Computed values

* Mg2LaAs2 [P-3m1, no. 164]: DFT (r2SCAN) calculated bandgap 0.00 eV
* PbN3I [P21/m]: evGW0@PBEsol calculated bandgap 3.35 eV
* Nd2ScNO3 [I4mm]: DFT (PBEsol) (remark: doubtful: the gap is so narrow that the bands may be crossed or inverted) calculated bandgap 0.06 eV
* Pt3Al [Cmmm, no. 65]: HSE03 calculated bandgap 0.00 eV
* Ca3Ga3Sn2VO14 [P321, no. 150]: hybrid DFT (HSE06) calculated bandgap 3.21 eV
* InAl2N2Sb [P3m1, no. 156]: rev-vdW-DF2 calculated bandgap 0.00 eV
* C2H8FN4O4P [Cc, no. 9], -1% uniaxial strain along [001]: HSE06+D3 calculated bandgap 6.69 eV
* SrGe2Se3 [Immm, no. 71], on the lattice of SrSn2Se3: hybrid DFT (HSE06) calculated bandgap 1.66 eV
* Pb2SiO4 [Pnma, no. 62], at 2.5 GPa: hybrid DFT (HSE06) calculated bandgap 4.23 eV
* Sc4Ag2LiAl [R-3m, no. 166]: hybrid DFT (HSE06) calculated bandgap 0.00 eV
* UPd2Si2 [I4/mmm, no. 139], +1.2% biaxial strain in the (001) plane: hybrid DFT (HSE06) calculated bandgap 0.00 eV [experiment: unstrained UPd2Si2 (ThCr2Si2 type, I4/mmm): band gap = 0 eV (a metal, no gap)]
* Li2Ba7Sn2P12O40 [P-1, no. 2]: GW (G0W0 from r2SCAN) calculated bandgap 6.64 eV
* MgCo2O3 [C2/m, no. 12]: DFT (PBEsol) calculated bandgap 0.00 eV
* C14H22CuN4 [P-1, no. 2]: M06-SX calculated bandgap 3.89 eV
* C2H5N3O3 [Cc, no. 9]: evGW0@r2SCAN calculated bandgap 6.57 eV
* Cd2Be4Se3Te3 [P3m1, no. 156], +0.8% biaxial strain in the (0001) plane: DFT (r2SCAN) calculated bandgap 0.99 eV
* PbTaNO2 [P4/mmm, no. 123]: LDA (VWN) calculated bandgap 0.36 eV
* ScAgSe2 [P3m1], on the lattice of ScAgS2: hybrid DFT (HSE06) calculated bandgap 1.71 eV
* BaSmGe2 [Cmcm]: HSE12s calculated bandgap 0.00 eV
* NbV5 [Cmmm]: BEEF-vdW calculated bandgap 0.00 eV
* Ta2Cr2AlC3 [P63/mmc, no. 194], +1% biaxial strain in the (0001) plane: DFT (r2SCAN) calculated bandgap 0.00 eV
* Ge2ZnS2Te [P-3m1, no. 164], on the lattice of Ge2SnS2Te: hybrid DFT (HSE06) calculated bandgap 0.55 eV
* MgCdSeTe [R3m, no. 160], +2% biaxial strain in the (10-10) plane, other dimensions held: GW (G0W0 from r2SCAN) calculated bandgap 1.98 eV
* CaGeF6 [P-31c]: DFT (r2SCAN) calculated bandgap 7.27 eV